Simulation summary

La2LuAlO6 [C2/m] by PBEsol (remark: doubtful: the cell and its end members may not have kept one structure) → enthalpy of mixing ΔH_mix from the Imma end members LaAlO3 and LaLuO3 39.26 meV/atom